First-principles data

With PET-OMat-S (machine-learned potential), we obtain for a P<sub>Se</sub> center (site 2 of 2) in CdZn<sub>4</sub>S<sub>3</sub>Se<sub>2</sub> [Cm] (1 out of 6) an energy of substitution of 1.66 eV.
Calculations on a neutral Mg<sub>Zn</sub> center (site 5 of 5) in MgZn<sub>5</sub>O<sub>6</sub> [P3m1] (36-atom simulation cell, with respect to the elemental phases) with PBEsol+D3(BJ) (remark: doubtful: it includes the strain energy of another functional's geometry) yield an E<sub>f</sub> of -2.46 eV.
With SevenNet-l3i5 (machine-learned potential), we obtain for CdPbSSe [I-4m2] a formation energy per atom of -0.51 eV per atom.
Calculations on the PdSe (11-20) surface [P6<sub>3</sub>/mmc] (thickness t = 7.6 Å) with PBEsol yield a surface energy γ of 0.62 J/m2.